Computed values

With N12-SX, we obtain for ordered CdSe0.25S0.25Te0.5 in I-4 an orientationally averaged effective hole mass (harmonic average) of 0.296 mₑ.
Calculations on GaAl2Se3 in C2/m with r2SCAN+D3(BJ) yield an orientationally averaged effective hole mass (harmonic average) of 0.772 mₑ.
Calculations on Cd4Mg3ZnO8 in P1 with mBJ (remark: doubtful) yield an orientationally averaged effective hole mass (harmonic average) of 1.366 mₑ.
With HSEsol, we obtain for MgAgCl3 in R-3 (remark: doubtful) an orientationally averaged effective hole mass (harmonic average) of 1.756 mₑ.